Computed values

rhombohedral PtCu₆Al in R3̄m, No. 166 by WC => DOS within ~0.2 eV of EF 0.345 states/eV per atom
beta-tin, under biaxial strain of -1.5% in the (001) plane by TPSS => DOS within ~0.2 eV of EF 0.463 states/eV per atom, average Fermi velocity 12.78 10⁵ m/s, strain energy 4.653 meV atom⁻¹, ⟨σ∥⟩ (tension positive) -1.951 GPa
orthorhombic In₄O₄SSe in Pmmm, No. 47, under biaxial strain of -1% in the (001) plane by GGA-PBE (remark: doubtful) => DOS within ~0.2 eV of EF 0.024 states/eV per atom
trigonal Co₂NiSi₆ in P3̄m1, No. 164, 8 GPa by DFT-LDA => DOS within ~0.2 eV of EF 0.211 states/eV per atom
monoclinic PdNi₃Ge₂Si₂ in Pm, No. 6, under biaxial strain of -1.5% in the (010) plane by AM05 => DOS within ~0.2 eV of EF 0.288 states/eV per atom
WC-type CrC in P-6m2 by rSCAN => DOS within ~0.2 eV of EF 0.300 states/eV per atom, average Fermi velocity 3.758 10⁵ m/s
monoclinic MoCrC₂Se₂ in P2/m, No. 10 by r2SCAN meta-GGA => DOS within ~0.2 eV of EF 0.435 states/eV per atom
trigonal InGa₂Bi₃ in P3m1, No. 156, 1.5 GPa by GGA-PBE => DOS within ~0.2 eV of EF 0.115 states/eV per atom
tetragonal silicon carbide in I4̄m2, No. 119, under biaxial strain of -2% in the (001) plane by r2SCAN meta-GGA => DOS within ~0.2 eV of EF 0.175 states/eV per atom, ⟨σ∥⟩ (tension positive) -5.018 GPa
orthorhombic NbTiV₂Si₄ in Pmmm, No. 47 by GGA-PBE => DOS within ~0.2 eV of EF 0.669 states/eV per atom
hcp ruthenium in P6₃/mmc, No. 194 by DFT-LDA => DOS within ~0.2 eV of EF 0.743 states/eV per atom, average Fermi velocity 7.221 10⁵ m/s
tetragonal PtPdSi in I4̄m2, No. 119 by GGA-PBE => DOS within ~0.2 eV of EF 0.444 states/eV per atom, average Fermi velocity 6.707 10⁵ m/s